crystal	space group	system	functional	remark	result
CaMgBiCl	R-3m	-	PBEsol+D3	-	hole mass (harmonic mean over directions) 0.291 m_e; shear modulus (Hill average) 22.64 GPa; Young's modulus (Hill average) 57.91 GPa; elastic constant C11 69.36 GPa; elastic constant C12 33.78 GPa
NaHSeO4 (sodium hydrogen selenate)	I-4	-	TASK	doubtful	hole mass (harmonic mean over directions) 3.513 m_e
Mg3SeO2	Cmc2_1	-	r2SCAN-L	-	hole mass (harmonic mean over directions) 2.013 m_e
Cu2Al2S3Te	C2	-	LDA+SOC	-	hole mass (harmonic mean over directions) 0.412 m_e
YIn2BiSeS3	Pm	-	r2SCAN+rVV10	-	hole mass (harmonic mean over directions) 0.366 m_e
TiHf2O6	P-31m	-	r2SCAN+rVV10	-	hole mass (harmonic mean over directions) 0.807 m_e
ordered BeSe0.4Te0.6	I-4m2	-	PBEsol+D3(BJ)	-	hole mass (harmonic mean over directions) 0.312 m_e
Na2ZrBr6	Fm-3m	-	DFT (LDA)	doubtful	hole mass (harmonic mean over directions) 1.109 m_e
Na3H2F	Immm	-	LDA (VWN)	-	hole mass (harmonic mean over directions) 1.539 m_e
GaAl6Sb7	I-4m2	-	DFT (LDA)	-	hole mass (harmonic mean over directions) 0.190 m_e
Ga2AlPAs2	P3m1	-	v2-sregTM	-	hole mass (harmonic mean over directions) 0.188 m_e
Cd4HgS4Se	R3m	-	optB86b-vdW	-	hole mass (harmonic mean over directions) 0.162 m_e
GaSiO3	P-31m	-	DFT-r2SCAN	-	hole mass (harmonic mean over directions) 0.606 m_e
Cs2ScAlTe4	C2	-	DFT (LDA)	-	hole mass (harmonic mean over directions) 0.830 m_e; energy of mixing from CsAlTe2 and CsScTe2 in the C2/c structure -24.24 meV/atom
MgCuAgSiSe4	I-4	-	PBEsol+D3(BJ)-ATM	-	hole mass (harmonic mean over directions) 0.297 m_e; shear modulus (Hill average) 17.85 GPa; Young's modulus (Hill average) 49.20 GPa; highest zone-centre vibration of the computed cell 407.8 cm⁻¹; energy of mixing from MgCu2SiSe4 and MgAg2SiSe4 in the I-42m structure 0.928 meV/atom; Poisson's ratio (Hill average) 0.379
AgMn2GaSe4	I-42m	-	DFT-r2SCAN	not the ground state	hole mass (harmonic mean over directions) 0.259 m_e; largest spin moment on one atom 4.479 μB
Cs3TlF4	R3m	-	PBEsol+D3(BJ)	-	hole mass (harmonic mean over directions) 1.212 m_e
Li2ZnBr3Cl	Cm	-	SG4	doubtful	hole mass (harmonic mean over directions) 1.778 m_e
Na3PSe3S	R3m	-	DFT-PBEsol	-	hole mass (harmonic mean over directions) 0.707 m_e; shear modulus (Hill average) 8.92 GPa; Young's modulus (Hill average) 23.71 GPa; longitudinal speed of sound in a polycrystal 3.248 km/s
BaPtWO6	P312	-	DFT-PBEsol	-	hole mass (harmonic mean over directions) 1.371 m_e; shear modulus (Hill average) 33.59 GPa; Young's modulus (Hill average) 90.34 GPa; elastic constant C11 180.3 GPa; elastic constant C12 105.8 GPa
GaNbO4 (gallium niobate)	Pnc2	-	TASK	-	hole mass (harmonic mean over directions) 2.101 m_e
InAl2As2Bi	P3m1	-	mTASK	-	hole mass (harmonic mean over directions) 0.170 m_e
Sr4GeTe5	I4/mmm	-	DFT-r2SCAN	doubtful	hole mass (harmonic mean over directions) 0.242 m_e
NaIrTe2	R3m	-	BLYP	-	hole mass (harmonic mean over directions) 0.668 m_e
Zn2Mg2SeTe3	R3m	-	vdW-DF-cx	-	hole mass (harmonic mean over directions) 0.278 m_e
ZnSiN2 (zinc silicon nitride)	R-3m	+0.8% uniaxial strain along [0001]	PBEsol+D3(BJ)	-	hole mass (harmonic mean over directions) 0.646 m_e
Ca2LaRuO6	P-1	-	MS-B86bl	not the ground state	hole mass (harmonic mean over directions) 3.476 m_e; largest spin moment on one atom 2.074 μB
CsKAuSb	Ama2	-	DFT (LDA)	doubtful	hole mass (harmonic mean over directions) 1.095 m_e
Ca2BN2Cl	R-3m	-	DFT-PBEsol	doubtful	hole mass (harmonic mean over directions) 4.093 m_e
LaAlPAs	R3m	-	DFT-r2SCAN	doubtful	hole mass (harmonic mean over directions) 1.059 m_e
Ga3Al2As4Sb	Cm	-	DFT-r2SCAN	-	hole mass (harmonic mean over directions) 0.178 m_e
ScGaCu2O4	P-3m1	1 + 1 superlattice	DFT-r2SCAN	doubtful	hole mass (harmonic mean over directions) 2.304 m_e